gas-phase reaction GaMe2(dmae) → GaMe2 + dmae, dmae: 2-dimethylaminoethoxo
functional: a collision-limit estimate on CCSD(T)//PBE0-D3(BJ)
remark: not checked against measurements
log10 of the upper limit to the high-pressure-limit rate constant (s⁻¹) at 200 °C: -32.7
log10 of the upper limit to the high-pressure-limit rate constant (s⁻¹) at 300 °C: -23.4
log10 of the upper limit to the high-pressure-limit rate constant (s⁻¹) at 400 °C: -16.9

Si, In_Si-Li_i, lowest formation energy configuration for each q
functional: r2SCAN
minimum principal component of the elastic dipole tensor for q = 0 (positive = expansive): 9.4 eV
intermediate principal elastic dipole component, charge 0 (sign convention: positive = expansive): 9.4 eV
P1 in the 0 charge state (elastic dipole principal values ordered P1 ≥ P2 ≥ P3, positive for dilatation of the crystal): 11.8 eV

dissociation of adsorbed TiCl into adsorbed Ti and adsorbed Cl on N/Ti-terminated TiN(100)
functional: r2SCAN+rVV10//rev-vdW-DF2
remark: this method puts whole depositions too far uphill
ΔE_rxn (species adsorbed separately): 1.28 eV

GaN, Co_Ga, charge -1, spin 3/2, about C3v symmetry, nucleus: Ga with 4 N at 1.91 to 1.96 Å, 3.18 Å from the atom with the most spin, mean of 6 alike
functional: DD-PBE0 on HSE06 geometries
remark: the isotropic part lacks core polarization
A_iso(⁶⁹Ga): 3.17 MHz
dipolar hyperfine coupling T(⁶⁹Ga) (A∥ = A_iso + 2T): -0.50 MHz

N at the grain boundary of a Σ7 (321)[-111] symmetric tilt bicrystal of bcc Mo, interstitial solute, areal density 5.38 nm⁻²
functional: r2SCAN
remark: the solute changed the boundary's structure
minimum N-Mo distance: 2.08 angstrom
Bader-analysis charge state of the nitrogen solute (negative = electrons gained): -1.52 e
change in grain boundary normal expansion with respect to the clean boundary: 0.25 angstrom

HF-dosed SiO2 (0001) surface (α-quartz, initially 9.7 geminal Si-OH per nm²) after adsorption of 0.7 HF per nm², reaction HF(g) → HF(surface, split or whole), cell area 1.44 nm²
functional: RPBE//r2SCAN+rVV10
remark: not checked against measurements
coverage-averaged reaction energy, 0 → this coverage: -0.49 eV

polar Pca2₁ phase of Hf0.5Zr0.5O2 with 6.25 cat.% Ti, (001) film under -1% biaxial strain, one quasirandom Hf15Zr15Ti2O64 supercell, lowest of the unconstrained polarization-reversal paths found, 32 f.u. reversed
functional: r2SCAN+rVV10
remark: not checked against measurements; the path passes a structure below both polar states
ferroelectric switching barrier: 33.4 meV per formula unit

pristine Cu(111), reaction HfCl4 → HfCl3* + Cl* at a full inhibitor layer of butylphosphonic acid (bound by BuPO3H2 → PC4H10O3* + ½ H2; 5.4 per nm²), less one molecule per cell,, A = 1.48 nm², P = 10 Pa
functional: transition-state theory on optB88-vdW//r2SCAN+rVV10
remark: not checked against measurements; from a constrained structure, not a true saddle; the inhibitors move aside, over an unknown barrier; the reference layer relaxed to a lower form; the top may be a constrained point on the way into the layer; with estimated vibrations
Arrhenius activation energy for reaction from the adsorbed state (250 °C): 0.80 eV
log k (base 10, k in s⁻¹) for the surface reaction from the adsorbed state at 250 °C: 4.3
base-10 logarithm of the reverse rate coefficient in s⁻¹ at 250 °C: -7.5
log10 of the reactive sticking probability at 250 °C: -9.2

single gas-phase pair of neutral Ti and Cu atoms, lowest state found, impact parameter b = 0, vs. Ecm
functional: scalar-relativistic Hartree-Fock
remark: not checked against measurements
turning-point distance for a collision energy of 3 eV: 1.872 angstrom
turning-point distance for a collision energy of 10 eV: 1.515 angstrom
turning-point distance for a collision energy of 30 eV: 1.217 angstrom
turning-point distance for a collision energy of 100 eV: 0.940 angstrom
turning-point distance for a collision energy of 300 eV: 0.712 angstrom
turning-point distance for a collision energy of 1000 eV: 0.516 angstrom

gas-phase dissociation tBuCl → tBu + Cl, parent molecule: tert-butyl chloride
functional: r2SCAN-D4//ωB97X-D3(BJ)
remark: not checked against measurements
dissociation energy at 0 K: 3.38 eV

wet-etch step in which aqueous HF2⁻ breaks the Ge-H bond of SiGe (modeled as the cluster GeH(SiH3)2-H), extra explicit H2O: 3, etchant: 1 mol/L, pathway: direct, no adduct
functional: DLPNO-CCSD(T)/CBS//B3LYP-D4 plus ωB97M-V/SMD solvation
remark: this method missed its lab check; the change with temperature is unreliable; ωB97M-V's barriers for Ge and SiGe are far above those from measured etch rates
common logarithm of the transition-state theory (TST) rate per bond per second in 1 molar etchant at 80 °C: -11.2

Si3N4/GaN(1-100), Si atom (bonded to 4 N at 1.70 to 1.79 Å; 0.9 Å into the amorphous Si3N4 from the interface) in a stack
functional: r2SCAN ΔSCF on HSE06 geometries
remark: atoms' shifts narrowly missed their lab check; one small model of the interface; the frozen core made Si's shifts 12% too large in test molecules
Si 2p BE shift (reference: mean peak position inside the amorphous Si3N4 film): -0.22 eV

loss of one F atom from adsorbed AlF3 to the Ru(0001) surface, leaving AlF2* and F*
functional: r2SCAN+rVV10//rev-vdW-DF2
remark: this method puts whole depositions too far uphill
ΔE_rxn (species adsorbed separately): 0.94 eV

the gas-phase ion-pair formation e⁻ + GaHEt → GaEt⁺ + H⁻ + e⁻
functional: CCSD(T)//ωB97X-D3(BJ)
remark: not checked against measurements
reaction threshold energy from thermochemistry at 0 K: 8.37 eV

CH3N5 in an aqueous medium, singlet, protonated at ring N; ligand, in any protonation state: 5-aminotetrazolate
functional: ωB97M-V/SMD//B3LYP-D4 with no outer waters
E_HOMO: -9.229 eV
ε_LUMO (orbital may be diffuse): 1.287 eV
continuum solvation free energy ΔG_solv: -79.2 kJ mol⁻¹
dipole moment: 9.15 D

gas-phase reaction Ti(OMe)3(OiPr) → Ti(OMe)3 + OiPr
functional: a collision-limit estimate on r2SCAN-D4//PBE0-D3(BJ)
remark: not checked against measurements
log10 of the upper limit to the high-pressure-limit rate constant (s⁻¹) at 200 °C: -23.5
log10 of the upper limit to the high-pressure-limit rate constant (s⁻¹) at 300 °C: -15.7
log10 of the upper limit to the high-pressure-limit rate constant (s⁻¹) at 400 °C: -10.2

amorphous phase of InGaZnO4 (270 K/ps quench), In atom (bonded to 5 O; 2.80 Å from the defect) at interstitial H (charge -1; as H on metal; nearest metals In at 1.8 Å, In at 2.8 Å, Zn at 3.1 Å, Ga at 3.1 Å and Zn at 3.3 Å)
functional: LAK on r2SCAN geometries
remark: such values missed their lab check, which had only other elements; a learned potential made the glass; usually not the lowest form at this charge
C_Q(¹¹⁵In): -311 MHz

silicon oxidation by aqueous H2O2 in the cluster approximation (Si-Si bond of Si(SiH3)2F-SiH3), 3 extra explicit H2O, [etchant] = 1 M, multistep oxidation pathway
functional: PBE0-D3(BJ)/SMD//B3LYP-D4
remark: this method missed its lab check; in ωB97M-V/SMD it lies below a neighboring minimum, so is no barrier from that side
activation free energy ΔG‡ from the isolated reactants to TS1 at 25 °C (H transfer with formation of the Si-O bond): 43.8 kJ mol⁻¹

gaseous PEt2, name: diethylphosphorus
functional: binary-encounter-Bethe (BEB) theory on Hartree-Fock orbitals with an ωB97M-V threshold
remark: not checked against measurements
total ionization cross section at an incident electron energy of 8 eV: 0.0364 Å²
total ionization cross section at an incident electron energy of 10 eV: 0.411 Å²
total ionization cross section at an incident electron energy of 12 eV: 1.07 Å²
total ionization cross section at an incident electron energy of 15 eV: 2.48 Å²
total ionization cross section at an incident electron energy of 20 eV: 5.77 Å²
total ionization cross section at an incident electron energy of 30 eV: 10.5 Å²

an extra Ni atom in hydrogenated amorphous silicon carbonitride (SiCN:H) with 39% H, charge +1, mean over cells' lowest sites
functional: r2SCAN
remark: this method missed its lab check; the glass is a bond-switching model
shortest interatomic distance from Ni: 1.77 angstrom

a single Ta adatom on bare AlN(10-10)
functional: HSE06//r2SCAN+rVV10
remark: the same calculation in r2SCAN+rVV10 missed its lab check on barriers; assumes that the spin changes freely along the path
surface migration energy by the hopping mechanism, easiest direction: 0.692 eV
surface migration energy by the hopping mechanism, second easiest direction: 3.017 eV

the gas-phase dissociative ionization e⁻ + SiH2(OEt) → SiH(OEt) + H⁺ + 2 e⁻
functional: CCSD(T)//ωB97X-D3(BJ)
remark: not checked against measurements
reaction threshold energy from thermochemistry at 0 K: 15.89 eV

Au_2 on clean Ge(100)-p(2×2) with buckled dimers, lowest-energy structure found, unreacted with the surface
functional: rev-vdW-DF2
remark: the same calculation in r2SCAN+rVV10 missed its lab check; may include a change of the surface itself
Eb = [n E_adatom/slab − E_cluster/slab − (n − 1) E_slab]/n: 0.16 eV
E_(N−1) + E1 − EN (adsorbed clusters and isolated adatom): 0.32 eV
energy per metal atom referenced to the bulk phase of the metal: 0.47 eV
binding energy per atom relative to free atoms (positive = bound): 2.90 eV

gaseous InF3(C2H4), name: (ethylene)trifluoroindium
functional: binary-encounter-Bethe (BEB) theory on Hartree-Fock orbitals with an ωB97M-V threshold
remark: not checked against measurements
total ionization cross section at an incident electron energy of 15 eV: 0.204 Å²
total ionization cross section at an incident electron energy of 20 eV: 1.61 Å²
total ionization cross section at an incident electron energy of 30 eV: 4.78 Å²
total ionization cross section at an incident electron energy of 50 eV: 8.44 Å²
total ionization cross section at an incident electron energy of 70 eV: 9.91 Å²
total ionization cross section at an incident electron energy of 100 eV: 10.5 Å²

breaking of the In-O bond in a cluster model of In2O3, In(OH)F(H2O)-OIn(OH)2(H2O), by HF with H3O⁺ participation in the aqueous phase, via initial addition of the incoming ligand to the metal, 1 M etchant as a preformed complex, 3 added explicit waters
functional: r2SCAN-D4/SMD//B3LYP-D4
remark: this method missed its lab check; the change with temperature is unreliable; the metal has fewer neighbors than in many solids, so may react far more easily than its film; the metal may hold too few waters; ωB97M-V's barriers on metals are below measured ones; forms with a further bridge, which can be much lower, were left out
log10(k_Eyring/s⁻¹) per bond at 80 °C with 1 mol/L pre-associated etchant: 6.1

a-SiC:H (42 at.% H, Si40C44H60), reaction Si-CH3 + HF → Si-F + CH4 of one molecule with one Si-CH3 bond, at one 1.86 Å bond picked as typical, with the attacked Si bonded to 4 C, and the leaving C to 3 H and 1 Si at angles of 107°, 113° and 114° to the bond, with the molecule beside it, before it reacts
functional: r2SCAN+rVV10
remark: the glass is a bond-switching model
distance between the attacked Si and the leaving C: 1.86 angstrom
distance of the molecule's fluorine atom from the attacked silicon atom: 4.50 angstrom
r(F_mol···H_transferred): 0.96 angstrom
C(leaving)–H(transferred) distance: 2.83 angstrom

the reaction AlClI* → AlCl* + I* on Al-terminated θ-CuAl2(001)
functional: r2SCAN+rVV10//rev-vdW-DF2
remark: this method puts whole depositions too far uphill
ΔE_rxn (species adsorbed separately): 0.13 eV

clean rutile TiO2(110) surface after O → 2 Cl exchange at 5.2 O sites per nm², cell area 1.15 nm²
functional: HSE06//r2SCAN+rVV10
remark: a rebuilt layer, which a real surface needn't reach; sensitive to the slab's thickness
E_vac(modified) − E_vac(unmodified), each relative to the potential deep in the slab: 1.11 eV

an isolated pair of neutral Si and W atoms, lowest electronic state found, relative to the separate atoms
functional: scalar-relativistic MP2
remark: not checked against measurements
interatomic potential energy U(r) at r = 0.25 Å: 9694.7 eV
interatomic potential energy U(r) at r = 0.3 Å: 6162.7 eV
interatomic potential energy U(r) at r = 0.6 Å: 804.2 eV
interatomic potential energy U(r) at r = 0.7 Å: 472.7 eV
interatomic potential energy U(r) at r = 0.8 Å: 293.3 eV

ZrN in Fm-3m, in shear on (111) along [11-2], other stresses relaxed
functional: r2SCAN
strain along the plane normal under 1.4% shear: 0.0 %
strain along the plane normal under 3.5% shear: 0.1 %
strain along the plane normal under 7% shear: 0.4 %
strain along the plane normal under 10.5% shear: 1.0 %
strain along the plane normal under 14% shear: 1.9 %
strain along the plane normal under 17.5% shear: 2.9 %

Au, migration of the Mn_Au–v_Au pair, path: the lowest for long-range travel
functional: PBEsol
remark: a rival form or path lies close; this method missed its lab check
lowest eigenvalue of the saddle-point elastic dipole tensor relative to the orientation-averaged ground state (positive for lattice expansion): 1.6 eV
intermediate principal component of the activation elastic dipole, saddle point minus orientation-averaged ground state (positive if it expands the crystal): 2.2 eV
max. principal value of the migration dipole tensor, transition state minus orientational average of the ground state (> 0 for expansion): 6.8 eV

MoN in Pnma, titanium diffusion by exchange with a vacancy, Mo-site substitution plus Mo vacancy, b < c < a cell convention
functional: optB86b-vdW on r2SCAN geometries
remark: not checked against measurements; the perfect host can distort, which makes this less sure
impurity–vacancy binding energy (positive if attractive): 0.10 eV